Simulation summary

Q: What does rev-vdW-DF2 give for CH3CHI on the (110) surface of molybdenum precovered with 10.7 fluorine atoms per nm² (slab area 1.12 × 10⁻¹⁴ cm² per cell) (remark: the layer rearranges into a higher form than its reference, and a lower one may exist; an adsorbed state may be short-lived; the layer has a lower arrangement that the search missed)?
A: The minimum adsorbate–surface C–Mo distance is 2.23 Å, the minimum adsorbate–surface I–Mo distance is 2.90 Å, the maximum C–H bond distance in the adsorbate is 1.12 Å, the C–C bond distance in the adsorbate is 1.52 Å and the C–I bond distance in the adsorbate is 2.27 Å.